Computed values

With HSE06+D3(BJ), we obtain for the H interstitial near the amorphous SiO2/monolayer MoS2 interface (0.4 Å into monolayer MoS2 from interface 1, bonded to 1 O in charge state +1 and to 1 H in charge state -1) (remark: one site in one model; shallow levels aren't counted; includes a wider rearrangement of the stack; the defect moves or rebonds away from this site; its depth differs with its charge) a stable charge with the Fermi level at the VBM of monolayer MoS2 of 1 e and a stable charge with the Fermi level at the CBM of monolayer MoS2 of -1 e.